First-principles data

Crystal; Space group; Method; Result
Ca2Ir2In3Al; Cm; DFT-r2SCAN; "electrons per atom (filled shells, Al 3p) 2.2; band centre from the Fermi level (filled shells, Al 3p) -3.05 eV"
RhNiLa; P-6m2, hexagonal; DFT-r2SCAN; "nearest neighbours (Ni–Rh) 2.39 Å; nearest neighbours (La–Ni) 3.14 Å"
C32H36FeN4; P-1, triclinic; r²SCAN+rVV10; "electron mass (at 5° from a) 1.8 m_e; electron mass (at 8° from b) 11 m_e; electron mass (at 5° from the normal to the ab plane) 36 m_e"
SnCdSbAs; R3m, rhombohedral; r²SCAN+rVV10; bulk modulus 47 GPa
Zn4Au9; I4/m, tetragonal; DFT-r2SCAN; "mean Bader basin volume (Au) 18.8 Å³; mean Bader basin volume (Zn) 11.2 Å³"
OsRuRbO6; Imma, orthorhombic; DFT-r2SCAN; "nearest neighbours (Os–O) 1.87 Å; nearest neighbours (Ru–O) 1.89 Å; nearest neighbours (Rb–O) 3.11 Å"
Ga6Mg2Sr; Immm, orthorhombic; DFT-r2SCAN; "interband ε2 (3 eV) 20; interband ε2 (5 eV) 4.5"
Ac2CeRb3Te6; C2/m, monoclinic; r²SCAN+rVV10 shifted to the HSE06 gap; "calculated onset above band gap 1.31 eV; onset of direct absorption at 10 per μm 4.23 eV; direct absorption at 589 nm 0.00 per μm; efficiency of an ideal solar cell 0.5 μm thick by direct absorption 1.1 %"